DFT (PBEsol) predicts that GaAl4N5 (No. 82) (remark: doubtful) has a conduction-band effective mass of 0.37 m_0.
PBEsol+DMFT gives Ag3Ti2 (No. 129) a largest paramagnetic-state d-shell local moment at long times of 0.629 μB, a largest unscreened (instantaneous) d-shell local moment of 1.786 μB and a ratio of the quasiparticle effective mass to the band mass of 1.637.
DFT (PBEsol) gives Al6CuCo5 (No. 65) a volume per atom of 11.5 Å^3/atom.
SevenNet-0 (machine-learned potential) gives Ni3Co5Pt2 (No. 156) (10 GPa) a volume per atom of 11.5 Å^3/atom.